Q: What does DFT (PBEsol) give for MnGeSe4 (C2/m)?
A: The magnetic moment per atom is 0.45 μB/atom.

Task: estimate the r²SCAN+rVV10 result for Co2Ag3Al3 (P4/mmm) (at 2.5 GPa).
Answer: magnetic moment per atom 0.25 μB/atom

Q: What does LDA+U give for cubic Cs2RbCrF6 (Fm-3m)?
A: The magnetic moment per atom is 0.30 μB/atom.

Q: What does EV93 give for monoclinic Co2AgPd (P2_1/m)?
A: The magnetic moment per atom is 0.94 μB/atom.

Task: estimate the DFT (r2SCAN) result for CuMnO2 (P-1) (-2% biaxial strain in the (001) plane).
Answer: magnetic moment per atom 0.00 μB/atom

Task: estimate the DFT (PBEsol) result for CoPt2Cu5 (I4/mmm) (remark: doubtful).
Answer: magnetic moment per atom 0.19 μB/atom

Q: What does v2-sregTM give for CoNi4Fe3 (I4/mmm) (remark: doubtful)?
A: The magnetic moment per atom is 1.52 μB/atom.

Q: What does DFT (PBEsol) give for tetragonal Ba2FeF6 (I4/mmm) (spins alternating (110) planes)?
A: The magnetic moment per atom is 0.00 μB/atom.